{"compound": "N at the Σ3 (111)[1-10] symmetric tilt grain boundary (coherent twin) in fcc Rh", "system": "interstitial, 3.2 solute atoms per nm²", "method": "r2SCAN meta-GGA", "remark": "the solute's site lies off the boundary plane", "minimum N-Rh distance [Å]": 1.99, "QTAIM (Bader) atomic charge of the N solute [e]": -0.90, "change in grain boundary normal expansion with respect to the clean boundary [Å]": 0.17}